{"formula": "ZrNbRu2Si2", "sg": "Pm", "case": "at 4 GPa", "xc": "vdW-DF-C09", "DOS near E_F (about ±0.4 eV) [states/eV per atom]": 0.616}
{"formula": "Mn5Ga3Al2", "sg": "C2/m", "case": "non-spin-polarized", "xc": "PBEsol", "DOS near E_F (about ±0.4 eV) [states/eV per atom]": 1.789}
{"formula": "MoReS3Se", "sg": "P3m1", "case": "(0001) in-plane biaxial strain of +1.2%", "xc": "PBE", "DOS near E_F (about ±0.4 eV) [states/eV per atom]": 0.474, "spin polarization near E_F [%]": 12.27, "maximum atom-resolved spin moment [Bohr magnetons]": 0.499}
{"formula": "HfTi3Si4", "sg": "Pmn21", "xc": "PBE", "remark": "doubtful: the average over energy may be far from the value at the Fermi level itself, and can even change the other way", "DOS near E_F (about ±0.4 eV) [states/eV per atom]": 0.355}
{"formula": "MgCuS2", "sg": "P4mm", "xc": "r²SCAN+rVV10", "remark": "doubtful", "DOS near E_F (about ±0.4 eV) [states/eV per atom]": 0.291}
{"formula": "Zr3Ti3C2N4", "sg": "Cm", "case": "+1% uniaxial strain along [010]", "xc": "r²SCAN+rVV10", "DOS near E_F (about ±0.4 eV) [states/eV per atom]": 0.334}
{"formula": "Ge8Si7C", "sg": "Cm", "case": "[001] axis strained uniaxially by -2.4%", "xc": "r2SCAN", "DOS near E_F (about ±0.4 eV) [states/eV per atom]": 0.069}
{"formula": "Sb3AlB2P6", "sg": "Cm", "case": "cell parameters taken from Ga3AlB2P6", "xc": "r2SCAN", "DOS near E_F (about ±0.4 eV) [states/eV per atom]": 0.319}
{"formula": "Te", "sg": "Cmmm", "xc": "LDA", "DOS near E_F (about ±0.4 eV) [states/eV per atom]": 0.572, "energy relative to the P3121 phase [meV per atom]": 15.32}
{"formula": "PbSi2Ge3", "sg": "C222", "xc": "r2SCAN", "DOS near E_F (about ±0.4 eV) [states/eV per atom]": 0.052}
{"formula": "CdS", "sg": "P-6m2", "xc": "LDA", "remark": "doubtful", "DOS near E_F (about ±0.4 eV) [states/eV per atom]": 0.231}
{"formula": "Tl2Ba2CuO6", "sg": "I4/mmm", "xc": "PBEsol", "DOS near E_F (about ±0.4 eV) [states/eV per atom]": 0.123}
{"formula": "Pd2PtCo3O6", "sg": "C2/m", "case": "(010) in-plane biaxial strain of -0.75%", "xc": "PBEsol", "DOS near E_F (about ±0.4 eV) [states/eV per atom]": 0.268, "strain energy E_s [meV per atom]": 1.758, "average in-plane stress (tensile positive) [GPa]": -3.760}
{"formula": "TiGeSi", "sg": "P2", "case": "at 12 GPa", "xc": "PBE", "DOS near E_F (about ±0.4 eV) [states/eV per atom]": 0.347}
{"formula": "InBNP", "sg": "Amm2", "xc": "LDA", "DOS near E_F (about ±0.4 eV) [states/eV per atom]": 0.229}
{"formula": "Ta5V3N8", "sg": "Fmm2", "xc": "LDA", "DOS near E_F (about ±0.4 eV) [states/eV per atom]": 0.134}